NH3/Ni2Al3(10-11) adlayer system with Al termination, periodic surface cell of 1.21 square nanometres by rev-vdW-DF2 → work function (0.8 per nm²) 3.27 eV, mean Bader charge per adsorbate (0.8 per nm²) -0.08 e, work function (4.1 per nm²) 2.22 eV, mean Bader charge per adsorbate (4.1 per nm²) -0.18 e, work function (5.8 per nm²) 2.31 eV, mean Bader charge per adsorbate (5.8 per nm²) -0.24 e
Ni (Fm-3m), free-standing 0.56 nm diameter [111] nanowire, 14 atoms per repeat by GGA-PBEsol (remark: this method missed its lab check on elements' work functions) → work function 4.39 eV